DFT results

| Compound | Symmetry | Functional | Mean atomic volume [Å^3/atom] |
|---|---|---|---|
| Al4P3As | R3m | DFT (PBE) | 21.5 |